Calculated properties

bare monoclinic ZrO2(-111), surface Zr atom (bonded to 6 O, and to F of the adsorbate; 1.4 Å below the adsorbate-free surface's top heavy atom; one of 2 alike) beside intact adsorbed SiF4, coverage 0.75 per nm²
functional: r2SCAN on r2SCAN+rVV10 geometries
remark: at best metastable, as a reacted form is lower
Bader charge of Zr (ground state): 2.66 e
Bader charge of Zr (with the core hole, counting its charge): 2.71 e
range of the initial-state Zr 3d5/2 shifts over the like atoms (highest less lowest): 0.15 eV

an extra Zr atom in amorphous HfO2, charge 0, mean over cells' lowest sites
functional: r2SCAN
remark: a learned potential made the glass; charge or spin leaves the guest in some cells
Bader charge of Zr: 1.92 e
net spin moment: 0.0 μB

interstitially incorporated Zr in amorphous Ru50Zr50, geometry-optimized from the largest cavities, site average
functional: r2SCAN
remark: a learned potential made the glass
Bader charge of Zr (at rest): 1.16 e
Bader volume of Zr (at rest): 15.7 Å³
magnetic moment of Zr (at rest): 0 μB
distance from Zr to its nearest atom (at rest): 2.58 Å

Ge(100)-(2×1), with one OH and one H on each dimer, and every OH on the same side of the row, Zr atom (in Cl3Zr; bonded to 3 Cl, and to 2 O of the surface) of reacted ZrCl4 (split into Cl3HOZr (with OH from the slab, on O) and Cl (on Ge)), coverage 0.78 per nm²
functional: r2SCAN on r2SCAN+rVV10 geometries
remark: other products may be lower
Bader charge of Zr (ground state): 2.47 e